DFT results

wurtzite AlN with Zn on 6.25% of the cation sites and Mo on 2.08% of the cation sites, stress-free, one quasi-random Al44Zn3MoN48 cell, lowest unconstrained path found for polarization reversal in 48 formula units / LDA (remark: not checked against measurements) / ferroelectric switching barrier: 83.4 meV per formula unit
Pca2_1 Hf0.5Zr0.5O2:(Y,Sc) with 3.12% Y and 3.12% Sc on the cation sublattice and 1.56% charge-compensating V_O on the O sublattice, unstressed, one Hf15Zr15YScO63 SQS, +P to −P along the lowest unconstrained path located, 32 f.u. switched / HSE06 on r2SCAN+rVV10 geometries (remark: not checked against measurements) / ferroelectric switching barrier: 41.1 meV per formula unit
polar orthorhombic (Pca21) Hf0.5Zr0.5O2 with Fe on 18.8% of the cation sites and compensating vacancies on 4.69% of the O sites, stress-free, one quasi-random Hf13Zr13Fe6O61 cell, uniform polarization reversal with the polar and spacer layers swapping roles / r2SCAN+rVV10 (remark: not checked against measurements; includes an atom's hop to another site; an electronic state is unsure) / ferroelectric switching barrier: 59.3 meV per formula unit / energy difference between the reversed and initial states at fixed dopant positions: 44.6 meV per formula unit / ½ΔP on switching, c-axis component: 41.6 μC/cm²
Mg and Hf co-doped wurtzite AlN (25% and 25% of cation sites, respectively), 0 GPa, one Al24Mg12Hf12N48 quasirandom supercell, spatially uniform +P to −P switching through P6_3/mmc / PBEsol (remark: not checked against measurements) / ferroelectric switching barrier: 19.6 meV per formula unit / energy difference between the reversed and initial states at fixed dopant positions: -5.3 meV per formula unit / ½ΔP on switching, c-axis component: 98.0 μC/cm²
Ca and Ta co-doped wurtzite GaN (25% and 12.5% of cation sites, respectively), 0 GPa, one Ga30Ca12Ta6N48 quasirandom supercell, spatially uniform +P to −P switching through P6_3/mmc / r2SCAN+rVV10 (remark: not checked against measurements) / ferroelectric switching barrier: 215.6 meV per formula unit / energy difference between the reversed and initial states at fixed dopant positions: 12.5 meV per formula unit / ½ΔP on switching, c-axis component: 117.3 μC/cm²
polar orthorhombic (Pca21) Hf0.5Zr0.5O2 with Al on 6.25% of the cation sites and compensating vacancies on 1.56% of the O sites, (001) thin film, 0% epitaxial strain, one Hf15Zr15Al2O63 SQS supercell, lowest unconstrained path found for ferroelectric switching of 32 f.u. / r2SCAN (remark: not checked against measurements; the saddle is unconfirmed) / ferroelectric switching barrier: 20.7 meV per formula unit
wurtzite AlN with 16.7% La on the cation sublattice, 0 GPa, one Al40La8N48 quasirandom supercell, spatially uniform +P to −P switching through P6_3/mmc / r2SCAN+rVV10 (remark: not checked against measurements) / ferroelectric switching barrier: 332.1 meV per formula unit / energy difference between the reversed and initial states at fixed dopant positions: 11.2 meV per formula unit / ½ΔP on switching, c-axis component: 122.3 μC/cm²
Pca2₁ Hf0.5Zr0.5O2 with 6.25% Ce on the cation sites, (111)-oriented film at +1% epitaxial strain, biaxial, one Hf15Zr15Ce2O64 special quasirandom structure, uniform switching in which polar layers become spacers and vice versa / r2SCAN+rVV10 (remark: not checked against measurements; another path to the same state is lower) / ferroelectric switching barrier: 78.4 meV per formula unit
wurtzite polymorph of GaN with As substituting for 8.33 of every 100 anions, no applied stress, Ga48N44As4 supercell, polarity inversion in 48 f.u. via the lowest-energy unconstrained route found / LDA (remark: not checked against measurements) / ferroelectric switching barrier: 120.3 meV per formula unit
HfO2 (polar orthorhombic, No. 29) doped with V on 6.25% of cation sites and N on 3.12% of anion sites, unstressed, a single quasi-random Hf30V2O62N2 supercell, uniform P reversal in which polar and spacer layers trade places / PBEsol (remark: not checked against measurements) / ferroelectric switching barrier: 62.6 meV per formula unit / energy difference between the reversed and initial states at fixed dopant positions: 17.8 meV per formula unit / ½ΔP on switching, c-axis component: 49.0 μC/cm²
wurtzite GaN with 12.5% Ca on the cation sublattice compensated by V_N on 4.17% of N sites, 0 GPa, one Ga42Ca6N46 quasirandom supercell, spatially uniform +P to −P switching through P6_3/mmc / LDA (remark: not checked against measurements) / ferroelectric switching barrier: 325.5 meV per formula unit / energy difference between the reversed and initial states at fixed dopant positions: -5.6 meV per formula unit / ½ΔP on switching, c-axis component: 115.6 μC/cm²
polar orthorhombic (Pca21) Hf0.5Zr0.5O2 with La on 6.25% of the cation sites and compensating vacancies on 1.56% of the O sites, (111) thin film, +3% epitaxial strain, one Hf15Zr15La2O63 SQS supercell, lowest unconstrained path found for ferroelectric switching of 32 f.u. / LDA (remark: not checked against measurements) / ferroelectric switching barrier: 25.6 meV per formula unit
polar o-phase (Pca21) ZrO2 containing uncompensated O vacancies at a site concentration of 3.12%, Zr32O62 cell at zero stress, coherent polarization reversal via the tetragonal structure / r2SCAN+rVV10 (remark: not checked against measurements) / ferroelectric switching barrier: 43.7 meV per formula unit / energy difference between the reversed and initial states at fixed dopant positions: 0.1 meV per formula unit / ½ΔP on switching, c-axis component: 55.6 μC/cm²
polar orthorhombic (Pca21) HfO2 with Sr on 6.25% of the cation sites and compensating vacancies on 3.12% of the O sites, stress-free, one quasi-random Hf30Sr2O62 cell, lowest unconstrained path found for polarization reversal in 32 formula units / HSE06 on r2SCAN+rVV10 geometries (remark: not checked against measurements) / ferroelectric switching barrier: 33.2 meV per formula unit
Ge-doped Pca21 ZrO2, 12.5% of cation sites, with (100)-layered dopants occupying adjacent cation planes in sequence, uniform P → −P switching, O through the cation planes via Pbcm, unstressed Zr28Ge4O64 cell / r2SCAN+rVV10 (remark: not checked against measurements) / ferroelectric switching barrier: 167.3 meV per formula unit / energy difference between the reversed and initial states at fixed dopant positions: 2.4 meV per formula unit / ½ΔP on switching, c-axis component: 84.2 μC/cm²
Pca2₁ ZrO2 with 6.25% Ce on the cation sites, biaxially strained (-3%) (111) film, single Zr30Ce2O64 SQS, coherent polarization reversal through the tetragonal structure / LDA (remark: not checked against measurements) / ferroelectric switching barrier: 24.6 meV per formula unit / energy difference between the reversed and initial states at fixed dopant positions: 10.6 meV per formula unit / ½ΔP on switching, c-axis component: 58.4 μC/cm²
polar orthorhombic HfO2 (space group Pca2_1) with 6.25% of the cations replaced by Sc and 6.25% by Nb, zero external stress, single Hf28Sc2Nb2O64 SQS cell, concerted ferroelectric switching via tetragonal geometry / r2SCAN (remark: not checked against measurements) / ferroelectric switching barrier: 75.8 meV per formula unit / energy difference between the reversed and initial states at fixed dopant positions: -0.5 meV per formula unit / ½ΔP on switching, c-axis component: 52.6 μC/cm²
wurtzite GaN with Mg on 25% of the cation sites and Hf on 25% of the cation sites, stress-free, one quasi-random Ga24Mg12Hf12N48 cell, lowest unconstrained path found for polarization reversal in 48 formula units / HSE06 on r2SCAN+rVV10 geometries (remark: not checked against measurements) / ferroelectric switching barrier: 66.5 meV per formula unit
Pca2₁ ZrO2 with 6.25% Ti on the cation sites, biaxially strained (-2%) (111) film, single Zr30Ti2O64 SQS, coherent polarization reversal through the tetragonal structure / r2SCAN+rVV10 (remark: not checked against measurements) / ferroelectric switching barrier: 30.3 meV per formula unit / energy difference between the reversed and initial states at fixed dopant positions: -1.7 meV per formula unit / ½ΔP on switching, c-axis component: 57.9 μC/cm² / P_s (⊥ film plane): 34.5 μC/cm²
wurtzite AlN with Zn on 8.33% of the cation sites and Si on 8.33% of the cation sites, (0001) film at +1% biaxial strain, one quasi-random Al40Zn4Si4N48 cell, uniform polarization reversal through the layered hexagonal structure / HSE06 on r2SCAN+rVV10 geometries (remark: not checked against measurements) / ferroelectric switching barrier: 382.6 meV per formula unit
polar orthorhombic (Pca21) Hf0.5Zr0.5O2 with Al on 6.25% of the cation sites, Ce on 3.12% of the cation sites and compensating vacancies on 1.56% of the O sites, stress-free, one quasi-random Zr15Hf14Al2CeO63 cell, uniform polarization reversal through the tetragonal structure / r2SCAN (remark: not checked against measurements; the tetragonal structure is distorted) / ferroelectric switching barrier: 29.7 meV per formula unit / energy difference between the reversed and initial states at fixed dopant positions: 15.7 meV per formula unit / ½ΔP on switching, c-axis component: 43.5 μC/cm²
Pca2_1 Hf0.5Zr0.5O2:(La,Y) with 3.12% La and 3.12% Y on the cation sublattice and 1.56% charge-compensating V_O on the O sublattice, unstressed, a single quasi-random Hf15Zr15LaYO63 supercell, uniform P reversal in which polar and spacer layers trade places / HSE06 on r2SCAN+rVV10 geometries (remark: not checked against measurements; the band's highest image may be no saddle; may be too low, as this method's own top may lie elsewhere; another path to the same state is lower) / ferroelectric switching barrier: 41.5 meV per formula unit
Pca2_1 Hf0.5Zr0.5O2:(La,Ti) with 12.5% La and 6.25% Ti on the cation sublattice and 3.12% charge-compensating V_O on the O sublattice, unstressed, a single quasi-random Hf13Zr13La4Ti2O62 supercell, uniform P reversal in which polar and spacer layers trade places / HSE06 on r2SCAN+rVV10 geometries (remark: not checked against measurements; includes an atom's hop to another site) / ferroelectric switching barrier: 44.5 meV per formula unit
germanium-doped wurtzite Al0.67Sc0.33N (18.8% of the cation sites) with 6.25% compensating cation vacancies, unstressed, one Al20Sc16Ge9N48 SQS, +P to −P along the lowest unconstrained path located, 48 f.u. switched / HSE06 on r2SCAN+rVV10 geometries (remark: not checked against measurements) / ferroelectric switching barrier: 48.8 meV per formula unit